First-principles data

ScBN₂ (space group R3̄m, no. 166) by PBEsol -> lowest optical phonon at the zone centre (negative if imaginary) -508.3 cm⁻¹
Li₂SeO₃ (space group Cc, no. 9) by MACE-MPA-0 (machine-learned potential) -> lowest optical phonon at the zone centre (negative if imaginary) 73.84 cm⁻¹
CuAlSn2O6 (space group R3) by MACE-MPA-0 (machine-learned potential) -> lowest optical phonon at the zone centre (negative if imaginary) 63.63 cm⁻¹
tantalum oxide Ta₂O₅ (space group Cmmm, no. 65), +1% [010] uniaxial strain by PBE -> lowest optical phonon at the zone centre (negative if imaginary) -28.87 cm⁻¹